* SrY₂Sn₉ (space group P4/mmm, tetragonal): r2SCAN meta-GGA a 4.777 Å, cell length c 14.02 Å
* Ca₃PbGe₂O₈ (space group C2, monoclinic): r2SCAN meta-GGA ΔE_f -2.5 eV atom⁻¹